First-principles data

Within HSE06's gap, shifted by Allen-Heine-Cardona theory (r²SCAN) and a learned potential's expansion (of a structure that only it relaxed), antifluorite rubidium selenide is found to have an Eg (300 K, r2SCAN phonons) of 2.24 eV.